{"formula": "LaScZn2", "sg": "Fm-3m", "xc": "DFT-r2SCAN", "remark": "doubtful", "intrinsic resistivity at 300 K [micro-ohm cm]": 113.7}
{"formula": "TaW3B4", "sg": "Pmm2", "xc": "DFT-r2SCAN", "intrinsic resistivity at 300 K [micro-ohm cm]": 13.5}
{"formula": "Zr3RhAl3Sn2", "sg": "P-62m", "xc": "DFT-PBEsol", "remark": "doubtful", "intrinsic resistivity at 300 K [micro-ohm cm]": 280.1}
{"formula": "BaCaAu2", "sg": "P4/mmm", "xc": "DFT-PBEsol", "intrinsic resistivity at 300 K [micro-ohm cm]": 21.9}
{"formula": "LaNiGe2", "sg": "R-3m", "xc": "DFT-PBEsol", "intrinsic resistivity at 300 K [micro-ohm cm]": 18.0}
{"formula": "Sc2PC", "sg": "R-3m", "case": "in the Sc2PO lattice", "xc": "DFT-PBEsol", "intrinsic resistivity at 300 K [micro-ohm cm]": 13.3}
{"formula": "MgRhZn", "sg": "I4mm", "xc": "DFT-r2SCAN", "intrinsic resistivity at 300 K [micro-ohm cm]": 10.0}
{"formula": "CaScTaPt2", "sg": "I-4m2", "xc": "DFT-r2SCAN", "intrinsic resistivity at 300 K [micro-ohm cm]": 31.6}
{"formula": "Sc2NbSi2", "sg": "P4/mbm", "xc": "DFT-PBEsol", "intrinsic resistivity at 300 K [micro-ohm cm]": 33.0}
{"formula": "Li2AuSi", "sg": "F-43m", "xc": "DFT-PBEsol", "intrinsic resistivity at 300 K [micro-ohm cm]": 9.6}
{"formula": "bct indium metal", "case": "+2% [001] uniaxial strain, lateral dimensions fixed", "xc": "DFT-PBEsol", "intrinsic resistivity at 300 K [micro-ohm cm]": 8.2, "expt.": "unstrained In (body-centred tetragonal, I4/mmm): resistivity 8.37 μΩ cm (293 K)"}
{"formula": "RhPt3", "sg": "Pm-3m", "xc": "DFT-r2SCAN", "intrinsic resistivity at 300 K [micro-ohm cm]": 10.4}
{"formula": "Ti4C2AsP", "sg": "P-6m2", "xc": "DFT-r2SCAN", "intrinsic resistivity at 300 K [micro-ohm cm]": 54.8}
{"formula": "Ta6C3N", "sg": "R3", "xc": "DFT-r2SCAN", "intrinsic resistivity at 300 K [micro-ohm cm]": 80.4}
{"formula": "La3GaO", "sg": "Pm-3m", "xc": "DFT-PBEsol", "intrinsic resistivity at 300 K [micro-ohm cm]": 24.4}
{"formula": "NbMoSi", "sg": "Ima2", "xc": "DFT-PBEsol", "intrinsic resistivity at 300 K [micro-ohm cm]": 39.0}